Computed values

Q: What does r2SCAN give for MgNiSi (space group P4/nmm)?
A: The quadrupole coupling size (Ni) is 1.78 MHz, the highest NQR line (Ni) is 0.888 MHz, the field gradient Vzz (Si) is -0.21 ×10²¹ V/m² and the field gradient's asymmetry (Si) is 0.00.

Q: What does r2SCAN give for trigonal LaAl2C2 (space group P-3m1)?
A: The quadrupole coupling size (Al) is 2.54 MHz, the highest NQR line (Al) is 0.762 MHz and the field gradient Vzz (C) is 0.01 ×10²¹ V/m².

Q: What does r2SCAN+U+rVV10 give for tetragonal TlMnBr2Cl (space group P4/mmm)?
A: The quadrupole coupling size (Cl) is 20.6 MHz and the highest NQR line (Cl) is 10.3 MHz.

Q: What does r2SCAN give for tetragonal HfTiRh (space group P4/mmm)?
A: The quadrupole coupling size (Ti) is 8.09 MHz and the highest NQR line (Ti) is 1.73 MHz.

Q: What does r2SCAN give for monoclinic NaBrO2 (sodium bromite) (space group P21/c)?
A: The quadrupole coupling size (Br) is 749 MHz and the highest NQR line (Br) is 384 MHz.

Task: estimate the r2SCAN result for monoclinic MnNiAs6 (space group C2/m).
Answer: quadrupole coupling size (Ni) 6.46 MHz and highest NQR line (Ni) 3.26 MHz

Q: What does r2SCAN give for MoGaGe (space group Fdd2)?
A: The quadrupole coupling size (Ga) is 30.2 MHz, the highest NQR line (Ga) is 15.2 MHz, the field gradient Vzz (Ge) is -8.75 ×10²¹ V/m², the field gradient's asymmetry (Ge) is 0.04, the quadrupole coupling size (Ge) is 41.5 MHz and the highest NQR line (Ge) is 6.91 MHz.

Task: estimate the r2SCAN result for tetragonal Cs2RbAu3 (space group P4/mmm).
Answer: quadrupole coupling size (Rb) 4.57 MHz and highest NQR line (Rb) 2.29 MHz

Task: estimate the r2SCAN result for hexagonal Hf3Rh2CuZn3 (space group P-62m).
Answer: quadrupole coupling size (Zn) 6.54 MHz and highest NQR line (Zn) 1.77 MHz

Q: What does r2SCAN give for orthorhombic SrLa2Rh4As4 (space group Pmmm)?
A: The quadrupole coupling size (La) is 20.1 MHz and the highest NQR line (La) is 4.30 MHz.

Q: What does r2SCAN+U give for monoclinic BaLa4Cr4TiO15 (space group C2/c)?
A: The quadrupole coupling size (Ti) is 18.6 MHz and the highest NQR line (Ti) is 3.89 MHz.

Q: What does r2SCAN give for monoclinic Hf4MoS (space group C2/m)?
A: The quadrupole coupling size (S) is 4.78 MHz and the highest NQR line (S) is 2.48 MHz.